Calculated properties

aqueous-phase scission of the titanium–oxygen bond in Ti(OH)<sub>3</sub>-OTi(OH)<sub>3</sub> (a molecular model for TiO<sub>2</sub>) by the F⁻ ion, microsolvated by 4 extra waters, 1 mol/L etchant, metal binds the entering ligand first
functional: B3LYP-D4/C-PCM
remark: this method missed its lab check; the metal has fewer neighbors than in many solids, so may react far more easily than its film; the metal may hold too few waters; ωB97M-V's barriers on metals are below measured ones; forms with a further bridge, which can be much lower, were left out
Gibbs energy rise at 25 °C (between the two points that set ωB97M-V's barrier): 43.9 kJ/mol